Compound & System & Theory & Remark & Initial-state O 1s core-level binding energy shift relative to the O average in the defect-free film [eV] & Change in the atom's initial-state O 1s binding energy on introducing the defect [eV] \\
\hline
amorphous InGaZnO4 & O atom (bonded to 1 Ga and 2 Zn; to 1 In, 1 Ga and 2 Zn without the defect; 2.53 Å from the defect) at interstitial H (charge +1; as a hydroxyl; nearest metals Ga at 2.4 Å, Zn at 2.5 Å, In at 2.7 Å, Ga at 2.8 Å and In at 3.1 Å) & r2SCAN meta-GGA & not checked against measurements; a learned potential made the glass; without the cell's charged background, about 0.2 eV higher per unit of positive charge; with the core hole its sign may differ & 0.48 & -0.01 \\